Calculated properties

With r²SCAN+D3(BJ), we obtain for Zr3S2Te3Se (P1, #1) a ρ of 5.291 g/cm^3, a mean nearest-neighbour (NN) spacing of 2.682 Å, a length of lattice vector a of 6.660 Å, a b lattice parameter of 6.669 Å, a lattice parameter c of 7.453 Å and a mean interatomic distance between selenium and its 3 nearest neighbouring atoms of 2.693 Å.

Calculations on RuCu7V (Imm2, #44) with r2SCAN yield a ρ of 9.128 g/cm^3, a mean nearest-neighbour (NN) spacing of 2.399 Å, a length of lattice vector a of 3.674 Å, a b lattice parameter of 7.866 Å, a lattice parameter c of 7.515 Å and a mean interatomic distance between ruthenium and its 12 nearest neighbouring atoms of 2.596 Å.

Calculations on Hf3Zr2ScCoBi2 (Ama2) with r2SCAN yield a ρ of 10.58 g/cm^3, a mean nearest-neighbour (NN) spacing of 2.820 Å, a length of lattice vector a of 7.342 Å, a b lattice parameter of 13.62 Å, a lattice parameter c of 7.785 Å and a mean interatomic distance between hafnium and its 2 nearest neighbouring atoms of 2.724 Å.

With r²SCAN+D3(BJ), we obtain for Sn2NbSe5S (Cm, #8) a ρ of 5.534 g/cm^3, a mean nearest-neighbour (NN) spacing of 2.608 Å, a length of lattice vector a of 14.04 Å, a b lattice parameter of 3.692 Å, a lattice parameter c of 9.028 Å and a conventional-cell β of 103.7 degrees.

With r2SCAN, we obtain for Ir3RhCo2Sr3Ge6 (F222, #22) a ρ of 8.906 g/cm^3, a mean nearest-neighbour (NN) spacing of 2.566 Å, a length of lattice vector a of 5.850 Å, a b lattice parameter of 10.87 Å, a lattice parameter c of 17.55 Å and a mean interatomic distance between rhodium and its 4 nearest neighbouring atoms of 2.478 Å.

With HSE06, we obtain for TaAu3SeS3 (R3m, #160) a ρ of 7.295 g/cm^3, a mean nearest-neighbour (NN) spacing of 2.411 Å, a length of lattice vector a of 8.562 Å, a lattice parameter c of 10.19 Å, a mean interatomic distance between selenium and its 4 nearest neighbouring atoms of 2.580 Å and a mean interatomic distance between sulfur and its 4 nearest neighbouring atoms of 2.463 Å.

With r2SCAN, we obtain for LaB4C4 (P-6m2, #187) a ρ of 3.266 g/cm^3, a mean nearest-neighbour (NN) spacing of 1.686 Å, a length of lattice vector a of 5.395 Å, a lattice parameter c of 4.643 Å, a mean interatomic distance between carbon and its 3 nearest neighbouring atoms of 1.558 Å and a mean interatomic distance between boron and its 3 nearest neighbouring atoms of 1.558 Å.

With HSE06, we obtain for Ti4CdMg3N8 (P1, #1) a ρ of 4.003 g/cm^3, a mean nearest-neighbour (NN) spacing of 1.963 Å, a length of lattice vector a of 5.200 Å, a b lattice parameter of 5.768 Å, a lattice parameter c of 6.762 Å and a mean interatomic distance between cadmium and its 4 nearest neighbouring atoms of 2.248 Å.

With PBEsol, we obtain for CdHg2Zn3Te6 (P31m) a ρ of 6.563 g/cm^3, a mean nearest-neighbour (NN) spacing of 2.682 Å, a length of lattice vector a of 7.671 Å, a lattice parameter c of 7.325 Å, a mean interatomic distance between cadmium and its 4 nearest neighbouring atoms of 2.779 Å and a mean interatomic distance between mercury and its 4 nearest neighbouring atoms of 2.789 Å.

As measured, RbN3 (I4/mcm) has a density of 2.79 g/cm³ (tetragonal, 298 K) and a = 6.36 Å (tetragonal). Calculations on α-rubidium azide (I4/mcm, #140) with HSE06 yield a ρ of 2.739 g/cm^3, a mean nearest-neighbour (NN) spacing of 1.666 Å, a length of lattice vector a of 6.374 Å, a lattice parameter c of 7.609 Å and a mean interatomic distance between rubidium and its 8 nearest neighbouring atoms of 3.140 Å.

With r2SCAN, we obtain for Sc6Y2Sb3As5 (Imm2, #44) a ρ of 5.226 g/cm^3, a mean nearest-neighbour (NN) spacing of 2.810 Å, a length of lattice vector a of 8.135 Å, a b lattice parameter of 11.41 Å, a lattice parameter c of 8.128 Å and a mean interatomic distance between antimony and its 6 nearest neighbouring atoms of 2.893 Å.

With HSE06, we obtain for AlAgS2O8 (C2/m, #12) a ρ of 3.517 g/cm^3, a mean nearest-neighbour (NN) spacing of 1.556 Å, a length of lattice vector a of 8.045 Å, a b lattice parameter of 5.019 Å, a lattice parameter c of 7.662 Å and a conventional-cell β of 86.23 degrees.

Calculations on PdNiPt2S8 (P-1, #2) with r²SCAN+D3(BJ) yield a ρ of 6.394 g/cm^3, a mean nearest-neighbour (NN) spacing of 2.320 Å, a length of lattice vector a of 6.047 Å, a b lattice parameter of 6.059 Å, a lattice parameter c of 7.027 Å and a mean interatomic distance between nickel and its 6 nearest neighbouring atoms of 2.285 Å.

With HSE06, we obtain for Pb2RbCsBr6 (P4/mmm, #123) a ρ of 4.381 g/cm^3, a mean nearest-neighbour (NN) spacing of 3.221 Å, a mean interatomic distance between cesium and its 12 nearest neighbouring atoms of 4.219 Å and a mean interatomic distance between rubidium and its 12 nearest neighbouring atoms of 4.198 Å.

With r2SCAN, we obtain for In2Ag2Te3Se (C2, #5) a ρ of 5.798 g/cm^3, a mean nearest-neighbour (NN) spacing of 2.703 Å, a length of lattice vector a of 14.07 Å, a b lattice parameter of 6.443 Å, a lattice parameter c of 6.405 Å and a conventional-cell β of 116.5 degrees.

Calculations on Pb4Sn4Se2TeS5 (Pm) with PBEsol yield a ρ of 6.918 g/cm^3, a mean nearest-neighbour (NN) spacing of 2.889 Å, a length of lattice vector a of 7.266 Å, a b lattice parameter of 4.203 Å, a lattice parameter c of 13.95 Å and a conventional-cell β of 99.71 degrees.